gas-phase reaction SiMe(NMe2)3 + H2O → SiMe(NMe2)2(OH) + HNMe2 by r2SCAN-D4//PBE0-D3(BJ) (remark: not checked against measurements) => ΔrH(298 K) -47.5 kJ/mol
gas-phase reaction Ca(NEt2)2 → Ca(NHEt)(NEt2) + C2H4 by ωB97M-V//PBE0-D3(BJ) (remark: not checked against measurements) => ΔrH(298 K) 84.7 kJ/mol, ΔrG (298 K, 1 bar) 34 kJ/mol, ΔrG (500 K, 1 bar) -1 kJ/mol, ΔrG (700 K, 1 bar) -36 kJ/mol
homogeneous gas-phase silylation step SiH3N(CH3)2 + SiHCl3 → CH3N(CH3)SiH2SiCl3 + H2 by ωB97M-V//ωB97X-D3(BJ) (remark: not checked against measurements) => reaction enthalpy ΔHr (298 K) 7.4 kJ/mol, Gibbs free energy of reaction at 100 °C and 1 bar 25.4 kJ/mol, Gibbs free energy of reaction at 200 °C and 1 bar 30.9 kJ/mol, Gibbs free energy of reaction at 300 °C and 1 bar 36.2 kJ/mol, Gibbs free energy of reaction at 400 °C and 1 bar 41.4 kJ/mol
gas-phase reaction MoCl5 + cyclo[NHSiH2NHSiH2] → Mo(cyclo[NSiH2NHSiH2])Cl4 + HCl, second reactant: a molecular model of a silazane ring of two Si; surface modeled: silicon nitride by r2SCAN-D4//ωB97X-D3(BJ) (remark: not checked against measurements; a structure keeps a stray imaginary mode) => reaction enthalpy ΔHr (298 K) -37.8 kJ/mol
gas-phase reaction CoH(PF3)4 → Co(PF3)4 + H by ωB97M-V//PBE0-D3(BJ) (remark: not checked against measurements) => heat of reaction, ΔH, at 298 K 288.7 kJ/mol
vapor-phase ligand metathesis of TaBr5 with Al(CH3)2Cl giving TaBr4Cl and Al(CH3)2Br by r2SCAN-D4//ωB97X-D3(BJ) (remark: not checked against measurements) => reaction enthalpy ΔHr (298 K) -2.7 kJ/mol
gas-phase reaction Hf(CH3O)3Cp + HOSiH2OSiH2OH → Hf(OSiH2OSiH2OH)(CH3O)3 + CpH, second reactant: a molecular model of a pair of neighbouring silanols; surface modeled: silica by PBE0-D3(BJ)//ωB97X-D3(BJ) (remark: not checked against measurements; the new group bends back onto the metal, which a surface may not allow) => reaction enthalpy ΔHr (298 K) -44.9 kJ/mol
protonolysis reaction SiH3CH3(g) + HCl(g) → SiH3Cl(g) + CH4(g) by PW6B95-D3(BJ)//ωB97X-D3(BJ) => reaction enthalpy ΔHr (298 K) -94.7 kJ/mol
addition reaction WOF4 + CH3OH → W(CH3O)(OH)F4 in the gas phase by PW6B95-D3(BJ)//ωB97X-D3(BJ) (remark: not checked against measurements) => reaction enthalpy ΔHr (298 K) -56.7 kJ/mol
the gas-phase abstraction Mo(PhEt)2 + H → Mo(cyclo[C(CHCH3)CHCHCHCHCH])(PhEt) + H2, PhEt: ethylbenzene by r2SCAN-D4//ωB97X-D3(BJ) (remark: the same calculation in ωB97M-V missed its lab check on transition metals' reaction enthalpies) => reaction enthalpy ΔHr (298 K) -85.5 kJ/mol
gas-phase reaction RhCp(CO)2 + NH3 → Rh(NH2)(CO)2 + CpH by ωB97M(2)//PBE0-D3(BJ) (remark: not checked against measurements) => ΔrH(298 K) 205.7 kJ/mol
the gas-phase reaction SiH2Me2 → SiHMe + CH4 by ωB97M-V//PBE0-D3(BJ) => ΔrH(298 K) 218.8 kJ/mol, ΔrG (298 K, 1 bar) 174 kJ/mol, ΔrG (500 K, 1 bar) 144 kJ/mol, ΔrG (700 K, 1 bar) 115 kJ/mol
vapor-phase ligand metathesis of Pt(CH2CHCH2)2 with SiH2Cl2 giving Pt(CH2CHCH2)Cl and SiH2ClCH2CHCH2 by PW6B95-D3(BJ)//ωB97X-D3(BJ) (remark: not checked against measurements) => reaction enthalpy ΔHr (298 K) 63.3 kJ/mol
the gas-phase reaction W(O)HF3 → WOF2 + HF by r2SCAN-D4//PBE0-D3(BJ) (remark: not checked against measurements) => ΔrH(298 K) 224.3 kJ/mol
protonolysis reaction SiCl4(g) + CH3CH(CH3)OH(g) → SiCl3OCH(CH3)2(g) + HCl(g) by CCSD(T)//ωB97X-D3(BJ) => reaction enthalpy ΔHr (298 K) -37.1 kJ/mol
gas-phase reaction SiMe3(OMe) + HF → SiMe3F + MeOH by CCSD(T)//PBE0-D3(BJ) (remark: not checked against measurements) => ΔrH(298 K) -43.4 kJ/mol